DFT results

PbSc2TiO6 (R32), pressurized to 6 GPa | DFT (LDA) | directional harmonic mean hole mass ⟨1/mh*⟩⁻¹ 4.132 mₑ
SiGe (P3m1), pressurized to 4 GPa | GLLB-SC | directional harmonic mean hole mass ⟨1/mh*⟩⁻¹ 0.185 mₑ
Cd5ZnS2Se4 (P3m1) | DFT-PBE | directional harmonic mean hole mass ⟨1/mh*⟩⁻¹ 0.270 mₑ
Cd6SeSTe4 (P3), under uniaxial strain of -2.4% in the [1-100] direction | DFT-PBE | directional harmonic mean hole mass ⟨1/mh*⟩⁻¹ 0.149 mₑ
SnPbHf2O6 (Amm2) | DFT-PBEsol | directional harmonic mean hole mass ⟨1/mh*⟩⁻¹ 0.503 mₑ
Ba2Ti2O5S (Pmm2) | DFT-PBE | directional harmonic mean hole mass ⟨1/mh*⟩⁻¹ 1.042 mₑ
K2CuBiBr6 (Fm-3m), at 2 GPa | RPBE | directional harmonic mean hole mass ⟨1/mh*⟩⁻¹ 0.391 mₑ
WMoS2Se2 (P3m1), under uniaxial strain of +2% in the [11-20] direction | DFT (LDA) | directional harmonic mean hole mass ⟨1/mh*⟩⁻¹ 0.719 mₑ | energy difference ΔE with respect to the unstrained lattice 4.590 meV/atom | uniaxial stress σ (positive in tension) 3.918 GPa